DFT results

Calculations on VAuGa (P-62m) (at the lattice parameters of VIrGa) with r²SCAN yield a density of states N(E) averaged over approximately E_F ± 0.2 eV of 0.778 states/eV per atom, a near-E_F spin polarization of 77.45 % and a maximum atom-resolved spin moment of 2.264 Bohr magnetons. Calculations on TaTiRh4Al6 (I4/mmm) with optB88-vdW yield a ΔH_f of -0.82 eV atom⁻¹. Calculations on Ta2RhCo (P4/mmm) with PET-OMat-S (machine-learned potential) yield an average volume per atom of 15.1 Å³ per atom. Calculations on ordered Rb0.5K0.5O3 (C2/m) with AM05 yield a density of states N(E) averaged over approximately E_F ± 0.2 eV of 1.635 states/eV per atom. With r²SCAN, we obtain for BaZn (Cmcm) an electron-phonon resistivity at 300 K of 99.8 uOhm cm. Calculations on SnSe2 (stannic selenide) (R-3m) with rev-vdW-DF2 yield a density of states N(E) averaged over approximately E_F ± 0.2 eV of 0.220 states/eV per atom and a ⟨v_F⟩ of 2.615 10⁵ m/s. Calculations on Ca2Cu3Si (R-3m) (at the lattice parameters of Ca2Ir3Si) with r²SCAN yield a density of states N(E) averaged over approximately E_F ± 0.2 eV of 0.377 states/eV per atom, a ħω_p (directional average) of 4.991 eV, an intraband plasma energy for polarisation parallel to the basal plane of 4.472 eV, a ħω_p,c of 5.894 eV, a (ρλ)_avg over directions of 14.60 10⁻¹⁶ Ω m² and a (ρλ)_ab of 16.98 10⁻¹⁶ Ω m². Calculations on Y2ZrN3 (P-3m1) with r2SCAN+SOC yield an average volume per atom of 13.6 Å³ per atom. With PBEsol, we obtain for NbZn2Al (P4/mmm) an elastic modulus C13 of 86.87 GPa, an elastic modulus C33 of 236.8 GPa, an elastic modulus C44 of 103.9 GPa, an isotropic Poisson ratio (VRH) of 0.230, a longitudinal sound velocity v_l (polycrystalline) of 6.085 km s⁻¹ and a transverse wave speed c_T in a polycrystalline solid of 3.603 km s⁻¹. With r²SCAN, we obtain for ordered Mg0.75Hg0.25S (Cmmm) (remark: doubtful: two programs disagree under PBEsol) a lowest zone-center optical phonon frequency (negative if imaginary) of 64.47 cm-1. Calculations on Cu2ZnGeTe4 (I-42m) (under uniaxial strain of -1.5% in the [100] direction) with HISS yield a calculated bandgap of 0.76 eV. Calculations on Au4Al (Cmmm) with r²SCAN yield a ΔH_f of -0.19 eV atom⁻¹. Calculations on Ga3AlPN3 (Pm) (+1.6% uniaxial strain along [100], other dimensions held) with PBEsol yield a lowest zone-center optical phonon frequency (negative if imaginary) of 94.39 cm-1. Calculations on ordered La2Se2.5S0.5 (Pm) with PBEsol yield a transverse wave speed c_T in a polycrystalline solid of 2.160 km s⁻¹ and a Debye temperature from elastic constants of 234.6 K. Calculations on SrMoF6 (I4/m) (+2% [110] uniaxial strain, lateral dimensions fixed) with PBEsol yield a density of states N(E) averaged over approximately E_F ± 0.2 eV of 0.967 states/eV per atom, a near-E_F spin polarization of 100 % and a maximum atom-resolved spin moment of 1.237 Bohr magnetons. Calculations on Al2AsSb (P-4m2) with HSE06 yield a transverse wave speed c_T in a polycrystalline solid of 3.076 km s⁻¹ and a Debye temperature from elastic constants of 343.5 K. With HSEsol, we obtain for CaAu2AgZn2 (P-3m1) a density of states N(E) averaged over approximately E_F ± 0.2 eV of 0.303 states/eV per atom. Calculations on Sc2LaCu (P4mm) with r²SCAN yield a theoretical density of 5.003 g/cm³, a mean nearest-neighbour distance of 2.977 Å, a lattice parameter along the a axis of 3.405 Å and an average Sc-site bond length (first coordination sphere) of 3.274 Å. With HSE06, we obtain for Ge3SnSeTe3 (P4/mmm) a lowest zone-center optical phonon frequency (negative if imaginary) of -122.9 cm-1. Calculations on ZrRu2Si (Fm-3m) (under 3 GPa pressure) with PET-MAD-S 1.6 (machine-learned potential) yield an average volume per atom of 14.4 Å³ per atom. Calculations on TaTi2Co9 (P-3m1) with PBEsol (remark: doubtful: the cell and its end members may not have kept one structure) yield a mixing enthalpy with respect to Pm-3m TiCo3 and Pm-3m TaCo3 of -1.197 meV atom⁻¹. With PET-OMat-S+D3(BJ) (machine-learned potential), we obtain for Al7GaP3As4Sb (Pm) a ΔH_f of -0.39 eV atom⁻¹. With r²SCAN, we obtain for Mg3VRh4 (P4/mmm) an average volume per atom of 14.3 Å³ per atom. With LDA, we obtain for In5AlAs3Sb3 (P3m1) a calculated bandgap of 0.00 eV.